Computed values

Crystal & System & Functional & Remark & Result \\
\hline
near-interface O vacancy in polar-face SiO$_2$/4H-SiC interface model 3 & depth 3.8 Å in a-SiO$_2$ from interface 1, on Si-face 4H-SiC (0001), site with 2 Si bonds & HISS & one site in one model; a metastable level in HSE06; includes a wider rearrangement of the stack; the carrier is trapped on other atoms nearby; its rebonding leaves an atom further out short of a bond; the same calculation in HSE06 missed its lab check & +1/0 CTL referenced to the 4H-SiC VBM 1.07 eV \\
O interstitial near the Al$_2$O$_3$/4H-SiC(0001) interface & Al$_2$O$_3$/4H-SiC(000$\bar{1}$) C-face interface 2, 5.2 Å into the amorphous Al$_2$O$_3$, neighbours 2 Al at q = 0 and 3 Al at q = -2 & TASK & one site in one model; one charge is only metastable; the defect moves or rebonds away from this site; its depth differs with its charge; the same calculation in HSE06 missed its lab check & 0/-2 CTL referenced to the 4H-SiC VBM -0.48 eV \\